Simulation summary

Calculations on the Zr_i defect in 4H-silicon carbide [No. 186] (minimum-energy geometry along the jump path) with HSE06 (remark: not checked against measurements) yield a ΔV_rel (q = +4, E_F = E_V) of 21.0 Å³ and a relaxation volume at charge +4, Fermi level at the bottom of the conduction band of 22.5 Å³.
Calculations on W on Hf's site next to interstitial O in monoclinic HfO2 [P21/c] (in its lowest form at each charge) with HSE06 (remark: not checked against measurements) yield a ΔV_rel (q = -1, E_F = E_V) of -3.9 Å³ and a relaxation volume at charge -1, Fermi level at the bottom of the conduction band of -3.9 Å³.
With HSE06, we obtain for the C_Si-V_Si associate in silicon (minimum-energy geometry along the jump path) (remark: a rival form or path lies close; the same calculation in r2SCAN missed its lab check) a defect relaxation volume for q = 0 of -29.6 Å³.
With r2SCAN, we obtain for the Co_Zr defect in monoclinic zirconium oxide [No. 14] (most favourable atomic arrangement for each defect charge) (remark: not checked against measurements) a ΔV_rel (q = -1, E_F = E_V) of -1.8 Å³ and a relaxation volume at charge -1, Fermi level at the bottom of the conduction band of -1.9 Å³.
Calculations on the Ta_Co-V_Co associate in fluorite-type cobalt disilicide (minimum-energy geometry along the jump path) with r2SCAN (remark: not checked against measurements) yield a V_rel of 9.8 Å³.
Calculations on the Mg_In-V_In associate in bixbyite indium sesquioxide (minimum-energy geometry along the jump path) with HSE06 (remark: the pair may not be bound; a rival form or path lies close; not checked against measurements) yield a ΔV_rel (q = -4, E_F = E_V) of 8.8 Å³ and a relaxation volume at charge -4, Fermi level at the bottom of the conduction band of -14.9 Å³.
Calculations on B on Si's site next to Si on N's site in β-Si3N4 [P63/m] (in its lowest form at each charge) with HSE06 (remark: not checked against measurements) yield a ΔV_rel (q = +2, E_F = E_V) of 4.7 Å³, a relaxation volume at charge +2, Fermi level at the bottom of the conduction band of 9.1 Å³, a sensitivity of the defect formation energy to biaxial tensile strain in the (001) plane, charge state +2, electron chemical potential at the VBM of -344 meV/%, a lowest slope of formation energy vs. tensile strain among defect orientations, uniaxial stress along [100], charge +2, Fermi level at the valence band maximum of -166 meV/% and a maximum strain derivative of the defect formation energy over orientations, uniaxial tension along [100], charge state +2, Fermi level at the VBM of 33 meV/%.
Calculations on the N_O-H_i associate in alpha-aluminium oxide (most favourable atomic arrangement for each defect charge) with HSE06 (remark: the pair may not be bound; not checked against measurements) yield a ΔV_rel (q = -2, E_F = E_V) of 9.3 Å³, a relaxation volume at charge -2, Fermi level at the bottom of the conduction band of -7.2 Å³, a sensitivity of the defect formation energy to biaxial tensile strain in the (001) plane, charge state -2, electron chemical potential at the VBM of -561 meV/%, a lowest slope of formation energy vs. tensile strain among defect orientations, uniaxial stress along [100], charge -2, Fermi level at the valence band maximum of -218 meV/% and a maximum strain derivative of the defect formation energy over orientations, uniaxial tension along [100], charge state -2, Fermi level at the VBM of -174 meV/%.
With HSE06, we obtain for Cd on Mg's site in MgO [Fm-3m] (in its lowest form at each charge) (remark: not checked against measurements) a ΔV_rel (q = +1, E_F = E_V) of 8.4 Å³ and a relaxation volume at charge +1, Fermi level at the bottom of the conduction band of 18.7 Å³.
Calculations on the Li_Zn-Si_Ga associate in IGZO [No. 10] (ordered cation distribution, stable (not metastable) configuration for each charge state) with HSE06 (remark: not checked against measurements) yield a ΔV_rel (q = +1, E_F = E_V) of -0.9 Å³ and a relaxation volume at charge +1, Fermi level at the bottom of the conduction band of 2.8 Å³.
With r2SCAN, we obtain for the Pt_Si defect in cobalt monosilicide [No. 198] (remark: it's magnetic in only some functionals) a point-defect relaxation volume from a 216-site supercell calculation of 9.1 Å³, a nearest defect atom–Co distance of 2.51 Å and a net atomic charge of the Pt defect atom from Bader analysis of -0.94 e.
With r2SCAN, we obtain for the V_Si defect in rhodium silicide [No. 62] a point-defect relaxation volume from a 192-site supercell calculation of -4.3 Å³ and a vacancy-to-nearest-Rh distance of 2.43 Å.
Calculations on Ga on Al's site next to O on N's site in wurtzite AlN [P63mc] (in its lowest form at each charge) with r2SCAN (remark: not checked against measurements) yield a ΔV_rel (q = +1, E_F = E_V) of 1.4 Å³, a relaxation volume at charge +1, Fermi level at the bottom of the conduction band of 8.1 Å³, a sensitivity of the defect formation energy to biaxial tensile strain in the (001) plane, charge state +1, electron chemical potential at the VBM of 77 meV/%, a lowest slope of formation energy vs. tensile strain among defect orientations, uniaxial stress along [100], charge +1, Fermi level at the valence band maximum of 26 meV/% and a maximum strain derivative of the defect formation energy over orientations, uniaxial tension along [100], charge state +1, Fermi level at the VBM of 31 meV/%.
Calculations on the O_N-H_i associate in gallium(III) nitride (most favourable atomic arrangement for each defect charge) with HSE06 (remark: the pair may not be bound; not checked against measurements) yield a ΔV_rel (q = +2, E_F = E_V) of 5.5 Å³, a relaxation volume at charge +2, Fermi level at the bottom of the conduction band of 17.7 Å³, a sensitivity of the defect formation energy to biaxial tensile strain in the (001) plane, charge state +2, electron chemical potential at the VBM of -142 meV/%, a lowest slope of formation energy vs. tensile strain among defect orientations, uniaxial stress along [100], charge +2, Fermi level at the valence band maximum of -80 meV/% and a maximum strain derivative of the defect formation energy over orientations, uniaxial tension along [100], charge state +2, Fermi level at the VBM of -30 meV/%.